* CrNb4W (space group P4/mmm): SCAN+rVV10 N(E) within ~0.2 eV of EF 1.031 states/eV per atom
* Mo2Ta6Ti3W (space group Immm): r2SCAN N(E) within ~0.4 eV of EF 1.098 states/eV per atom, largest normal-mode wavenumber at the simulation cell's Brillouin-zone center 240.1 cm⁻¹, mixing energy relative to TiTa2Mo and TiTa2W in the Immm structure 0.430 meV per atom